Computed values

According to HISS, ZnAl2Se4 (I-42m) has a lowest optical phonon frequency at Γ (imaginary shown as negative) of 94.82 cm⁻¹. According to DFT (PBEsol), tetragonal magnesium boron nitride (Mg3BN3) (P4/mmm) (+2.4% uniaxial deformation along [110]) has a lowest optical phonon frequency at Γ (imaginary shown as negative) of 139.1 cm⁻¹, an isotropic average of the lattice thermal conductivity tensor at room temperature of 12.14 W m-1 K-1, a phonon thermal conductivity perpendicular to the c-axis at room temperature of 14.14 W m-1 K-1, a lattice thermal conductivity κ_L along c at room temperature of 8.155 W m-1 K-1 and a mean phonon thermal conductivity κ_ph at room temperature, excluding phonon-isotope scattering of 12.41 W m-1 K-1.